Simulation summary

| compound | space group | system | method | net spin on all the Al atoms [electrons] | net spin on all the N atoms [electrons] | net spin on all the Zr atoms [electrons] |
|---|---|---|---|---|---|---|
| wurtzite AlN | P63mc | defect pair of a Zr atom occupying an Al lattice site and a N-site vacancy, charge +1, spin 1/2, about Cs symmetry | PBEsol on HSE06 geometries | 0.35 | 0.23 | 0.42 |